Relaxed structures from a DFT study of the etch step (*N)SiF3 + HCl(g) → *NH + SiClF3(g) (HCl breaking the last Si-N back bond; once the site has reacted with 2 HF) on β-Si3N4(0001) with 6.0 NH2 and 6.0 NH per nm²

They can include metastable forms and reference structures, such as a clean host or a free molecule. Learned potentials proposed many of the starting structures, and made any amorphous part.

A slab (ClF3H46N68Si45), relaxed in r2SCAN+rVV10 with the first 60 atoms held:
163
Lattice="13.1581 0 0 -6.5791 11.3953 0 0 0 25" pbc="T T F"
H 10.91 0.98 6
H 6.86 1.36 6
H 1.97 1.46 6
H 4.33 4.77 6
H 0.28 5.16 6
H 8.55 5.26 6
H -2.25 8.57 6
H 6.86 8.96 6
H 1.97 9.06 6
H 4.55 1.87 6.36
H -0.66 2.73 6.36
H 9.27 3 6.36
H -2.03 5.66 6.36
H 5.92 6.52 6.36
H 2.69 6.8 6.36
H 4.55 9.46 6.36
H -0.66 10.32 6.36
H -3.89 10.6 6.36
N 8.77 0 7.2
Si 10.49 0.21 7.2
Si 7.73 1.38 7.2
Si 1.52 2.21 7.2
N -0.2 2.39 7.2
N 4.61 2.43 7.2
N 8.75 2.78 7.2
N 2.19 3.8 7.2
Si 3.91 4.01 7.2
Si 1.15 5.18 7.2
Si 8.1 6.01 7.2
N -1.97 6.22 7.2
N 6.38 6.19 7.2
N 2.17 6.58 7.2
N 8.768 7.6 7.2
Si -2.67 7.81 7.2
Si 7.73 8.98 7.2
Si 1.52 9.8 7.2
N -0.2 9.99 7.2
N 4.61 10.02 7.2
N -4.41 10.38 7.2
N 4.39 0 8.65
N 10.98 1.02 8.65
N 1.97 1.37 8.65
N 6.78 1.41 8.65
Si 5.06 1.59 8.65
Si -1.15 2.42 8.65
Si 9.25 3.59 8.65
N -2.19 3.8 8.65
N 4.41 4.82 8.65
N 0.2 5.2 8.65
N 8.55 5.17 8.65
Si -1.52 5.39 8.65
Si 5.43 6.22 8.65
Si 2.67 7.38 8.65
N 4.39 7.6 8.65
N -2.17 8.62 8.65
N 1.97 8.97 8.65
N 6.78 9 8.65
Si 5.06 9.19 8.65
Si -1.15 10.02 8.65
Si -3.91 11.18 8.65
N 8.771 0.006 10.115
Si 10.487 0.206 10.102
Si 7.743 1.397 10.1
Si 1.496 2.214 10.095
N -0.226 2.394 10.097
N 4.632 2.423 10.087
N 8.759 2.804 10.101
Si 3.918 4.001 10.118
Si 1.157 5.189 10.126
Si 8.083 5.997 10.108
N -1.935 6.21 10.108
N 6.359 6.188 10.103
N 2.175 6.593 10.099
N 8.776 7.587 10.136
Si -2.656 7.788 10.105
Si 7.745 8.976 10.086
Si 1.512 9.811 10.104
N -0.213 9.976 10.089
N 4.624 10.019 10.094
N -4.391 10.368 10.089
N 2.196 3.8 10.177
N 2.007 1.337 11.459
Si 5.089 1.566 11.525
Si 2.669 7.427 11.545
Si 5.072 9.193 11.548
Si -1.151 9.987 11.546
Si -3.874 11.187 11.529
N 10.986 0.991 11.559
N 6.804 1.417 11.551
Si -1.171 2.402 11.566
Si 9.244 3.607 11.569
N 4.398 4.802 11.589
N 0.251 5.203 11.619
N 8.528 5.187 11.573
Si -1.484 5.374 11.574
Si 5.404 6.219 11.559
N 4.389 7.614 11.612
N -2.172 8.591 11.562
N 1.96 8.995 11.561
N 6.806 9.038 11.554
N -2.167 11.374 11.622
N -2.192 3.8 11.655
H 2.313 1.966 12.196
N 4.505 2.41 12.872
N 8.743 2.726 12.947
N -2.057 6.235 12.937
N 6.422 6.294 12.923
N 2.228 6.545 12.925
Si 7.799 8.991 12.944
N -0.173 9.995 12.929
Si 10.468 0.229 13.034
Si 7.721 1.35 13.024
N -0.246 2.392 12.969
Si 8.097 6.025 13.032
Si -2.664 7.826 13.036
N 4.59 10.048 12.955
N -4.371 10.369 12.953
H 0.545 1.787 13.094
Si 4.008 4.017 13.096
Si 1.179 5.221 13.109
Si 1.514 9.802 13.053
N -4.386 7.62 13.212
N 2.192 11.383 13.15
H 9.5 2.661 13.629
N 2.305 3.947 13.6
H -2.506 5.605 13.603
H -3.614 10.316 13.635
H -0.533 10.641 13.628
H 4.335 1.802 13.662
H -0.359 3.093 13.683
H 2.856 6.731 13.705
H 4.287 9.395 13.679
H 5.922 6.585 13.763
H 6.221 10.106 14.269
N 6.722 1.266 14.425
N 8.63 5.193 14.439
H -0.67 5.901 14.362
N -2.226 8.713 14.447
N 10.855 1.09 14.468
H 8.394 4.215 14.534
N 0.128 5.288 14.465
N 6.819 9.293 14.465
H 11.777 1.457 14.642
N 4.743 4.517 14.553
H 5.753 4.469 14.583
H 1.379 8.101 14.629
H -1.249 8.926 14.593
N 1.775 9.028 14.55
H 6.127 2.031 14.703
H 6.137 8.562 14.827
H 4.458 5.372 15.025
H 2.671 9.013 15.021
H 7.145 0.823 15.228
Si 2.184 3.272 15.151
H 7.456 9.529 15.222
H 10.381 0.792 15.308
H 8.538 5.688 15.315
H -2.646 8.367 15.3
F 3.21 2.09 15.407
H 0.553 5.408 15.375
F 0.806 2.554 15.473
Cl 4.589 7.611 15.508
F 2.329 4.316 16.328

A slab (F3H45N68Si45), relaxed in r2SCAN+rVV10 with the first 60 atoms held:
161
Lattice="13.1581 0 0 -6.5791 11.3953 0 0 0 25" pbc="T T F"
H 10.91 0.98 6
H 6.86 1.36 6
H 1.97 1.46 6
H 4.33 4.77 6
H 0.28 5.16 6
H 8.55 5.26 6
H -2.25 8.57 6
H 6.86 8.96 6
H 1.97 9.06 6
H 4.55 1.87 6.36
H -0.66 2.73 6.36
H 9.27 3 6.36
H -2.03 5.66 6.36
H 5.92 6.52 6.36
H 2.69 6.8 6.36
H 4.55 9.46 6.36
H -0.66 10.32 6.36
H -3.89 10.6 6.36
N 8.77 0 7.2
Si 10.49 0.21 7.2
Si 7.73 1.38 7.2
Si 1.52 2.21 7.2
N -0.2 2.39 7.2
N 4.61 2.43 7.2
N 8.75 2.78 7.2
N 2.19 3.8 7.2
Si 3.91 4.01 7.2
Si 1.15 5.18 7.2
Si 8.1 6.01 7.2
N -1.97 6.22 7.2
N 6.38 6.19 7.2
N 2.17 6.58 7.2
N 8.768 7.6 7.2
Si -2.67 7.81 7.2
Si 7.73 8.98 7.2
Si 1.52 9.8 7.2
N -0.2 9.99 7.2
N 4.61 10.02 7.2
N -4.41 10.38 7.2
N 4.39 0 8.65
N 10.98 1.02 8.65
N 1.97 1.37 8.65
N 6.78 1.41 8.65
Si 5.06 1.59 8.65
Si -1.15 2.42 8.65
Si 9.25 3.59 8.65
N -2.19 3.8 8.65
N 4.41 4.82 8.65
N 0.2 5.2 8.65
N 8.55 5.17 8.65
Si -1.52 5.39 8.65
Si 5.43 6.22 8.65
Si 2.67 7.38 8.65
N 4.39 7.6 8.65
N -2.17 8.62 8.65
N 1.97 8.97 8.65
N 6.78 9 8.65
Si 5.06 9.19 8.65
Si -1.15 10.02 8.65
Si -3.91 11.18 8.65
N 8.769 0.006 10.125
Si 10.489 0.202 10.101
Si 7.738 1.397 10.102
Si 1.499 2.211 10.096
N -0.224 2.4 10.093
N 4.631 2.422 10.091
N 8.759 2.8 10.098
Si 3.917 4 10.116
Si 1.156 5.187 10.122
Si 8.085 6.002 10.103
N -1.937 6.216 10.102
N 6.358 6.182 10.097
N 2.177 6.591 10.096
N -4.382 7.589 10.13
Si -2.66 7.796 10.105
Si 7.742 8.98 10.102
Si 1.508 9.812 10.097
N -0.214 9.984 10.094
N 4.62 10.015 10.094
N -4.383 10.367 10.093
N 2.195 3.801 10.179
N 2.007 1.332 11.454
Si 5.075 1.571 11.537
Si 2.679 7.42 11.537
N 1.963 8.986 11.549
N 10.98 1.004 11.552
N 6.796 1.42 11.555
Si -1.171 2.41 11.553
Si 9.248 3.608 11.56
N 4.396 4.806 11.588
N 0.241 5.208 11.609
N 8.534 5.182 11.56
Si -1.494 5.384 11.568
Si 5.416 6.217 11.557
N 4.395 7.612 11.64
N -2.164 8.598 11.559
N 6.807 9.032 11.561
Si 5.088 9.2 11.556
Si -1.147 9.993 11.56
Si -3.891 11.175 11.552
N -2.19 3.805 11.65
N -2.172 11.376 11.655
H 2.187 1.949 12.238
N -0.195 2.436 12.93
N 4.518 2.437 12.892
N 8.75 2.731 12.94
N -2.054 6.247 12.933
N 6.437 6.262 12.918
N 2.207 6.535 12.915
N -0.144 9.994 12.942
N 4.574 10.067 12.936
Si 10.474 0.238 13.025
Si 7.718 1.368 13.021
Si 8.125 6.038 13.011
Si -2.682 7.839 13.026
Si 7.725 8.998 13.036
Si 1.55 9.808 13.018
N -4.425 10.38 12.972
Si 3.992 4.038 13.093
Si 1.152 5.205 13.096
N 8.768 0.005 13.183
H 0.38 1.648 13.175
N -4.385 7.629 13.186
H 9.505 2.68 13.624
N 2.292 3.949 13.603
H -2.52 5.617 13.588
H 2.91 6.628 13.638
H 6.096 6.926 13.612
H 4.206 9.431 13.64
H -0.503 10.652 13.632
H 4.306 1.82 13.665
H -0.506 2.973 13.724
H -3.709 10.38 13.696
H -0.696 5.885 14.339
N 6.713 1.31 14.427
N 8.67 5.198 14.418
N -2.223 8.72 14.436
N 6.717 8.9 14.441
N 2.108 8.971 14.43
N 10.865 1.114 14.462
H 8.389 4.236 14.542
N 4.699 4.657 14.531
H 5.679 4.902 14.487
N 0.114 5.289 14.464
H 6.111 2.095 14.635
H 1.691 8.072 14.623
H -1.241 8.899 14.588
H 6.101 9.683 14.604
H 11.817 1.333 14.709
Si 2.108 3.254 15.129
H 4.207 5.327 15.102
H 10.342 0.822 15.275
H 7.188 1.004 15.264
H 8.628 5.718 15.283
H -2.682 8.427 15.286
H 7.236 8.682 15.282
H 2.116 9.543 15.264
F 3.177 2.117 15.413
H 0.546 5.459 15.361
F 0.749 2.516 15.468
F 2.258 4.306 16.312

A slab (ClF3H46N68Si45), relaxed in r2SCAN+rVV10 with the first 60 atoms held:
163
Lattice="13.1581 0 0 -6.5791 11.3953 0 0 0 25" pbc="T T F"
H 10.91 0.98 6
H 6.86 1.36 6
H 1.97 1.46 6
H 4.33 4.77 6
H 0.28 5.16 6
H 8.55 5.26 6
H -2.25 8.57 6
H 6.86 8.96 6
H 1.97 9.06 6
H 4.55 1.87 6.36
H -0.66 2.73 6.36
H 9.27 3 6.36
H -2.03 5.66 6.36
H 5.92 6.52 6.36
H 2.69 6.8 6.36
H 4.55 9.46 6.36
H -0.66 10.32 6.36
H -3.89 10.6 6.36
N 8.77 0 7.2
Si 10.49 0.21 7.2
Si 7.73 1.38 7.2
Si 1.52 2.21 7.2
N -0.2 2.39 7.2
N 4.61 2.43 7.2
N 8.75 2.78 7.2
N 2.19 3.8 7.2
Si 3.91 4.01 7.2
Si 1.15 5.18 7.2
Si 8.1 6.01 7.2
N -1.97 6.22 7.2
N 6.38 6.19 7.2
N 2.17 6.58 7.2
N 8.768 7.6 7.2
Si -2.67 7.81 7.2
Si 7.73 8.98 7.2
Si 1.52 9.8 7.2
N -0.2 9.99 7.2
N 4.61 10.02 7.2
N -4.41 10.38 7.2
N 4.39 0 8.65
N 10.98 1.02 8.65
N 1.97 1.37 8.65
N 6.78 1.41 8.65
Si 5.06 1.59 8.65
Si -1.15 2.42 8.65
Si 9.25 3.59 8.65
N -2.19 3.8 8.65
N 4.41 4.82 8.65
N 0.2 5.2 8.65
N 8.55 5.17 8.65
Si -1.52 5.39 8.65
Si 5.43 6.22 8.65
Si 2.67 7.38 8.65
N 4.39 7.6 8.65
N -2.17 8.62 8.65
N 1.97 8.97 8.65
N 6.78 9 8.65
Si 5.06 9.19 8.65
Si -1.15 10.02 8.65
Si -3.91 11.18 8.65
N 8.768 0.008 10.131
Si 10.492 0.204 10.104
Si 7.74 1.405 10.102
Si 1.497 2.215 10.093
N -0.228 2.398 10.096
N 4.636 2.426 10.087
N 8.762 2.804 10.103
Si 3.915 4.002 10.118
Si 1.153 5.188 10.126
Si 8.086 6.003 10.105
N -1.933 6.214 10.105
N 6.36 6.18 10.1
N 2.172 6.594 10.097
N -4.381 7.589 10.12
Si -2.661 7.792 10.103
Si 7.739 8.978 10.111
Si 1.508 9.819 10.079
N -0.212 9.982 10.093
N 4.615 10.015 10.1
N -4.386 10.367 10.089
N 2.192 3.804 10.173
N 2.015 1.342 11.446
Si 5.074 1.566 11.526
Si 2.694 7.412 11.532
N 1.965 8.986 11.535
Si -1.163 9.987 11.547
Si -3.891 11.181 11.541
N 10.968 1.007 11.56
N 6.8 1.425 11.56
Si -1.173 2.411 11.561
Si 9.249 3.62 11.566
N 4.389 4.805 11.592
N 0.251 5.221 11.622
N 8.527 5.187 11.565
Si -1.487 5.392 11.578
Si 5.415 6.213 11.558
N 4.398 7.608 11.609
N -2.16 8.591 11.556
N 6.812 9.033 11.573
Si 5.097 9.193 11.56
N -2.169 11.374 11.633
N -2.187 3.811 11.656
H 2.223 1.959 12.223
N -0.215 2.419 12.945
N 4.499 2.409 12.879
N -2.048 6.258 12.941
N 6.419 6.256 12.928
N 2.217 6.578 12.938
Si 1.532 9.872 12.923
N -0.154 10.011 12.937
N 4.532 10.043 12.933
Si 10.493 0.232 13.041
Si 7.715 1.393 13.029
N 8.756 2.741 12.95
Si 8.106 6.047 13.02
Si -2.701 7.842 13.026
N -4.412 10.401 12.958
Si 4.01 4.02 13.101
Si 1.172 5.23 13.11
N -4.397 7.628 13.141
Si 7.741 9.024 13.069
N 8.77 0.015 13.202
H 0.444 1.691 13.159
H 4.249 1.789 13.638
H 9.508 2.69 13.637
N 2.307 3.974 13.606
H -2.517 5.63 13.597
H -0.497 10.71 13.598
H -0.422 3.036 13.712
H 2.938 6.642 13.66
H 5.94 6.634 13.742
H -3.722 10.433 13.703
H 4.643 9.504 13.788
H 1.306 8 14.345
N 6.709 1.302 14.432
N 8.659 5.227 14.432
H -0.7 5.897 14.362
N -2.278 8.733 14.432
N 10.883 1.089 14.479
N 0.133 5.332 14.469
N 1.801 8.891 14.457
H 6.039 2.039 14.606
H 8.389 4.267 14.58
N 4.74 4.525 14.559
H 5.751 4.522 14.574
N 6.955 9.179 14.569
H 11.825 1.391 14.669
H -1.324 8.952 14.658
H 2.779 8.593 14.76
H 6.594 10.097 14.786
H 4.423 5.368 15.034
H 6.349 8.48 14.981
Si 2.162 3.285 15.149
H -2.855 8.591 15.248
H 1.398 9.399 15.242
H 10.435 0.742 15.316
H 7.213 1.093 15.284
H 8.614 5.766 15.286
F 3.182 2.097 15.398
H 0.537 5.423 15.39
F 0.776 2.579 15.462
Cl 4.267 7.613 15.512
F 2.31 4.319 16.335

A slab (F3H45N68Si45), relaxed in r2SCAN+rVV10 with the first 60 atoms held:
161
Lattice="13.1581 0 0 -6.5791 11.3953 0 0 0 25" pbc="T T F"
H 10.91 0.98 6
H 6.86 1.36 6
H 1.97 1.46 6
H 4.33 4.77 6
H 0.28 5.16 6
H 8.55 5.26 6
H -2.25 8.57 6
H 6.86 8.96 6
H 1.97 9.06 6
H 4.55 1.87 6.36
H -0.66 2.73 6.36
H 9.27 3 6.36
H -2.03 5.66 6.36
H 5.92 6.52 6.36
H 2.69 6.8 6.36
H 4.55 9.46 6.36
H -0.66 10.32 6.36
H -3.89 10.6 6.36
N 8.77 0 7.2
Si 10.49 0.21 7.2
Si 7.73 1.38 7.2
Si 1.52 2.21 7.2
N -0.2 2.39 7.2
N 4.61 2.43 7.2
N 8.75 2.78 7.2
N 2.19 3.8 7.2
Si 3.91 4.01 7.2
Si 1.15 5.18 7.2
Si 8.1 6.01 7.2
N -1.97 6.22 7.2
N 6.38 6.19 7.2
N 2.17 6.58 7.2
N 8.768 7.6 7.2
Si -2.67 7.81 7.2
Si 7.73 8.98 7.2
Si 1.52 9.8 7.2
N -0.2 9.99 7.2
N 4.61 10.02 7.2
N -4.41 10.38 7.2
N 4.39 0 8.65
N 10.98 1.02 8.65
N 1.97 1.37 8.65
N 6.78 1.41 8.65
Si 5.06 1.59 8.65
Si -1.15 2.42 8.65
Si 9.25 3.59 8.65
N -2.19 3.8 8.65
N 4.41 4.82 8.65
N 0.2 5.2 8.65
N 8.55 5.17 8.65
Si -1.52 5.39 8.65
Si 5.43 6.22 8.65
Si 2.67 7.38 8.65
N 4.39 7.6 8.65
N -2.17 8.62 8.65
N 1.97 8.97 8.65
N 6.78 9 8.65
Si 5.06 9.19 8.65
Si -1.15 10.02 8.65
Si -3.91 11.18 8.65
N 8.769 0.005 10.127
Si 10.489 0.201 10.101
Si 7.738 1.397 10.102
Si 1.5 2.211 10.096
N -0.223 2.4 10.092
N 4.631 2.422 10.091
N 8.759 2.799 10.098
Si 3.917 4 10.117
Si 1.156 5.187 10.122
Si 8.085 6.003 10.103
N -1.937 6.216 10.102
N 6.358 6.182 10.097
N 2.176 6.591 10.096
N -4.382 7.589 10.131
Si -2.66 7.796 10.105
Si 7.742 8.981 10.103
Si 1.508 9.812 10.098
N -0.214 9.983 10.094
N 4.619 10.015 10.094
N -4.383 10.367 10.093
N 2.195 3.802 10.18
N 2.005 1.332 11.454
Si 5.074 1.572 11.537
Si 2.679 7.418 11.538
N 10.98 1.004 11.553
N 6.796 1.42 11.555
Si -1.171 2.41 11.551
Si 9.248 3.608 11.56
N -2.19 3.805 11.649
N 4.397 4.806 11.588
N 0.24 5.209 11.609
N 8.534 5.182 11.559
Si -1.494 5.385 11.568
Si 5.416 6.217 11.557
N 4.395 7.612 11.64
N -2.163 8.598 11.559
N 1.963 8.985 11.551
N 6.807 9.033 11.561
Si 5.088 9.2 11.556
Si -1.148 9.993 11.56
Si -3.891 11.176 11.553
N -2.172 11.376 11.655
H 2.18 1.948 12.24
N -0.193 2.44 12.928
N 4.518 2.439 12.892
N 8.75 2.731 12.94
N -2.054 6.246 12.934
N 6.438 6.264 12.918
N 2.209 6.532 12.915
N -0.145 9.997 12.943
N 4.573 10.066 12.936
Si 10.474 0.238 13.025
Si 7.718 1.369 13.021
Si 8.126 6.039 13.011
Si -2.681 7.839 13.027
Si 7.727 8.999 13.036
Si 1.549 9.808 13.018
N -4.424 10.381 12.973
Si 3.99 4.039 13.095
Si 1.151 5.203 13.096
N 8.768 0.005 13.183
H 0.364 1.64 13.179
N -4.384 7.629 13.185
H 9.504 2.684 13.626
N 2.289 3.944 13.602
H -2.522 5.616 13.588
H 2.921 6.613 13.632
H 6.101 6.936 13.606
H 4.199 9.431 13.639
H -0.501 10.661 13.629
H 4.311 1.822 13.667
H -0.529 2.958 13.724
H -3.707 10.378 13.695
H -0.698 5.879 14.339
N 6.713 1.313 14.427
N 8.671 5.199 14.418
N -2.223 8.721 14.435
N 6.719 8.9 14.44
N 2.106 8.97 14.43
N 10.867 1.113 14.462
H 8.382 4.24 14.544
N 4.694 4.677 14.524
H 5.659 4.97 14.477
N 0.117 5.289 14.467
H 6.117 2.103 14.636
H 1.698 8.063 14.608
H -1.242 8.904 14.585
H 6.097 9.679 14.603
H 11.821 1.316 14.716
Si 2.092 3.244 15.123
H 4.171 5.277 15.144
H 10.341 0.819 15.273
H 7.187 1.004 15.264
H 8.627 5.721 15.281
H -2.679 8.426 15.287
H 7.236 8.682 15.282
H 2.088 9.535 15.269
F 3.167 2.113 15.406
H 0.554 5.478 15.358
F 0.737 2.501 15.464
F 2.246 4.293 16.309

A slab (ClF3H46N68Si45), relaxed in r2SCAN+rVV10 with the first 60 atoms held:
163
Lattice="13.1581 0 0 -6.5791 11.3953 0 0 0 25" pbc="T T F"
H 10.91 0.98 6
H 6.86 1.36 6
H 1.97 1.46 6
H 4.33 4.77 6
H 0.28 5.16 6
H 8.55 5.26 6
H -2.25 8.57 6
H 6.86 8.96 6
H 1.97 9.06 6
H 4.55 1.87 6.36
H -0.66 2.73 6.36
H 9.27 3 6.36
H -2.03 5.66 6.36
H 5.92 6.52 6.36
H 2.69 6.8 6.36
H 4.55 9.46 6.36
H -0.66 10.32 6.36
H -3.89 10.6 6.36
N 8.77 0 7.2
Si 10.49 0.21 7.2
Si 7.73 1.38 7.2
Si 1.52 2.21 7.2
N -0.2 2.39 7.2
N 4.61 2.43 7.2
N 8.75 2.78 7.2
N 2.19 3.8 7.2
Si 3.91 4.01 7.2
Si 1.15 5.18 7.2
Si 8.1 6.01 7.2
N -1.97 6.22 7.2
N 6.38 6.19 7.2
N 2.17 6.58 7.2
N 8.768 7.6 7.2
Si -2.67 7.81 7.2
Si 7.73 8.98 7.2
Si 1.52 9.8 7.2
N -0.2 9.99 7.2
N 4.61 10.02 7.2
N -4.41 10.38 7.2
N 4.39 0 8.65
N 10.98 1.02 8.65
N 1.97 1.37 8.65
N 6.78 1.41 8.65
Si 5.06 1.59 8.65
Si -1.15 2.42 8.65
Si 9.25 3.59 8.65
N -2.19 3.8 8.65
N 4.41 4.82 8.65
N 0.2 5.2 8.65
N 8.55 5.17 8.65
Si -1.52 5.39 8.65
Si 5.43 6.22 8.65
Si 2.67 7.38 8.65
N 4.39 7.6 8.65
N -2.17 8.62 8.65
N 1.97 8.97 8.65
N 6.78 9 8.65
Si 5.06 9.19 8.65
Si -1.15 10.02 8.65
Si -3.91 11.18 8.65
N 8.769 0.002 10.125
Si 10.484 0.197 10.089
Si 7.736 1.396 10.104
Si 1.505 2.211 10.095
N -0.221 2.395 10.096
N 4.628 2.422 10.089
N 8.763 2.795 10.103
Si 3.919 4.001 10.115
Si 1.157 5.188 10.122
Si 8.087 6.002 10.108
N -1.933 6.219 10.1
N 6.359 6.179 10.094
N 2.176 6.592 10.098
N -4.382 7.591 10.125
Si -2.66 7.799 10.106
Si 7.741 8.98 10.103
Si 1.503 9.808 10.101
N -0.217 9.987 10.096
N 4.618 10.015 10.094
N -4.394 10.374 10.094
N 2.195 3.801 10.177
N 10.979 1.003 11.546
N 2.007 1.346 11.469
Si 5.075 1.574 11.536
Si -1.187 2.422 11.539
Si 2.681 7.42 11.542
N 6.791 1.411 11.551
Si 9.242 3.611 11.568
N -2.193 3.814 11.638
N 4.39 4.808 11.584
N 0.245 5.202 11.615
N 8.54 5.186 11.563
Si -1.494 5.393 11.567
Si 5.419 6.214 11.555
N 4.396 7.608 11.63
N -2.165 8.602 11.556
N 1.952 8.98 11.556
N 6.804 9.035 11.56
Si 5.091 9.19 11.552
Si -1.155 9.999 11.563
Si -3.898 11.174 11.556
N -2.181 11.383 11.654
H 2.378 1.977 12.174
N 4.49 2.443 12.883
N 8.755 2.713 12.93
N 6.443 6.248 12.905
N -2.049 6.252 12.932
N 2.23 6.545 12.933
N 4.555 10.047 12.938
Si 10.419 0.193 12.958
Si 7.695 1.376 13.035
H 0.567 1.861 12.99
N -0.304 2.371 12.997
Si 8.126 6.032 13.028
Si -2.682 7.845 13.027
Si 7.726 8.987 13.037
Si 1.524 9.795 13.029
N -0.163 9.997 12.95
N -4.434 10.378 12.971
Si 3.982 4.056 13.092
Si 1.164 5.233 13.099
N 8.746 -0.001 13.165
N -4.381 7.628 13.163
H -0.263 3.216 13.553
N 2.266 3.928 13.584
H -2.536 5.621 13.575
H 2.985 6.549 13.614
H 6.079 6.872 13.623
H 4.124 9.406 13.607
H -0.501 10.669 13.641
H 4.295 1.823 13.659
H -3.723 10.383 13.7
H 9.2 2.952 13.814
H 11.877 1.57 14.126
H -0.734 5.815 14.322
N 6.685 1.3 14.423
N 4.623 4.876 14.449
N 0.098 5.25 14.441
N -2.239 8.725 14.436
N 6.717 8.862 14.431
N 2.116 8.998 14.441
N 11.065 0.976 14.459
H 6.071 2.094 14.549
H 5.617 5.024 14.527
N 8.674 5.268 14.455
H 1.787 8.062 14.627
H -1.266 8.921 14.612
H 6.057 9.601 14.608
H 8.456 4.349 14.822
H 10.383 1.571 15.038
H 11.424 0.276 15.101
Si 2.081 3.24 15.117
H 8.908 5.879 15.224
H 7.276 1.259 15.255
H 4.173 4.858 15.349
H -2.723 8.464 15.284
H 7.196 8.591 15.278
H 2.061 9.569 15.275
F 3.221 2.178 15.405
H 0.486 5.379 15.366
F 0.757 2.457 15.453
Cl 9.199 2.522 16.201
F 2.223 4.311 16.283

A slab (F3H45N68Si45), relaxed in r2SCAN+rVV10 with the first 60 atoms held:
161
Lattice="13.1581 0 0 -6.5791 11.3953 0 0 0 25" pbc="T T F"
H 10.91 0.98 6
H 6.86 1.36 6
H 1.97 1.46 6
H 4.33 4.77 6
H 0.28 5.16 6
H 8.55 5.26 6
H -2.25 8.57 6
H 6.86 8.96 6
H 1.97 9.06 6
H 4.55 1.87 6.36
H -0.66 2.73 6.36
H 9.27 3 6.36
H -2.03 5.66 6.36
H 5.92 6.52 6.36
H 2.69 6.8 6.36
H 4.55 9.46 6.36
H -0.66 10.32 6.36
H -3.89 10.6 6.36
N 8.77 0 7.2
Si 10.49 0.21 7.2
Si 7.73 1.38 7.2
Si 1.52 2.21 7.2
N -0.2 2.39 7.2
N 4.61 2.43 7.2
N 8.75 2.78 7.2
N 2.19 3.8 7.2
Si 3.91 4.01 7.2
Si 1.15 5.18 7.2
Si 8.1 6.01 7.2
N -1.97 6.22 7.2
N 6.38 6.19 7.2
N 2.17 6.58 7.2
N 8.768 7.6 7.2
Si -2.67 7.81 7.2
Si 7.73 8.98 7.2
Si 1.52 9.8 7.2
N -0.2 9.99 7.2
N 4.61 10.02 7.2
N -4.41 10.38 7.2
N 4.39 0 8.65
N 10.98 1.02 8.65
N 1.97 1.37 8.65
N 6.78 1.41 8.65
Si 5.06 1.59 8.65
Si -1.15 2.42 8.65
Si 9.25 3.59 8.65
N -2.19 3.8 8.65
N 4.41 4.82 8.65
N 0.2 5.2 8.65
N 8.55 5.17 8.65
Si -1.52 5.39 8.65
Si 5.43 6.22 8.65
Si 2.67 7.38 8.65
N 4.39 7.6 8.65
N -2.17 8.62 8.65
N 1.97 8.97 8.65
N 6.78 9 8.65
Si 5.06 9.19 8.65
Si -1.15 10.02 8.65
Si -3.91 11.18 8.65
N 8.769 0.004 10.128
Si 10.488 0.2 10.1
Si 7.738 1.396 10.102
Si 1.5 2.212 10.096
N -0.223 2.4 10.092
N 4.631 2.422 10.092
N 8.759 2.798 10.098
Si 3.919 4 10.117
Si 1.157 5.188 10.121
Si 8.086 6.003 10.102
N -1.939 6.215 10.102
N 6.359 6.181 10.096
N 2.179 6.591 10.097
N -4.382 7.59 10.131
Si -2.66 7.797 10.105
Si 7.742 8.981 10.103
Si 1.508 9.809 10.099
N -0.215 9.985 10.095
N 4.62 10.015 10.094
N -4.382 10.368 10.093
N 2.196 3.802 10.18
N 2.005 1.334 11.454
Si 5.074 1.576 11.541
Si -1.174 2.41 11.548
Si 2.681 7.415 11.542
N 10.98 1.003 11.552
N 6.796 1.422 11.556
Si 9.247 3.608 11.559
N -2.191 3.805 11.648
N 4.4 4.805 11.588
N 0.238 5.211 11.607
N 8.536 5.182 11.557
Si -1.496 5.385 11.566
Si 5.417 6.218 11.556
N 4.396 7.611 11.638
N -2.161 8.598 11.559
N 1.96 8.98 11.552
N 6.808 9.034 11.561
Si 5.089 9.199 11.556
Si -1.147 9.996 11.561
Si -3.89 11.177 11.553
N -2.172 11.38 11.658
H 2.182 1.952 12.238
N -0.195 2.445 12.925
N 4.519 2.445 12.899
N 8.75 2.731 12.94
N -2.053 6.244 12.936
N 6.445 6.266 12.911
N 2.22 6.523 12.92
N -0.144 9.999 12.943
N 4.573 10.065 12.936
Si 10.474 0.236 13.024
Si 7.72 1.368 13.02
Si 8.129 6.04 13.008
Si -2.677 7.839 13.027
Si 7.729 8.997 13.036
Si 1.55 9.807 13.02
N -4.421 10.38 12.972
Si 3.987 4.049 13.095
Si 1.153 5.201 13.089
N 8.768 0.005 13.182
H 0.362 1.642 13.169
N -4.379 7.629 13.185
H 9.504 2.687 13.626
N 2.28 3.929 13.589
H -2.53 5.615 13.584
H 2.972 6.536 13.604
H 6.099 6.933 13.601
H 4.193 9.431 13.637
H -0.5 10.663 13.629
H 4.286 1.82 13.66
H -0.547 2.944 13.725
H -3.704 10.377 13.694
H -0.706 5.84 14.332
N 6.713 1.312 14.425
N 8.672 5.199 14.416
N -2.217 8.721 14.436
N 6.721 8.898 14.439
N 2.116 8.972 14.426
N 10.868 1.113 14.461
H 8.377 4.242 14.543
N 4.638 4.831 14.468
H 5.607 5.099 14.514
N 0.125 5.275 14.47
H 6.112 2.1 14.62
H 1.766 8.038 14.58
H -1.235 8.9 14.585
H 6.092 9.672 14.598
H 11.823 1.304 14.717
Si 2.048 3.229 15.101
H 10.338 0.818 15.27
H 7.19 1.018 15.266
H 4.129 4.994 15.319
H 0.575 5.532 15.339
H 8.632 5.722 15.279
H -2.671 8.42 15.287
H 7.235 8.681 15.282
H 2.078 9.518 15.276
F 3.156 2.129 15.397
F 0.712 2.462 15.458
F 2.216 4.274 16.294
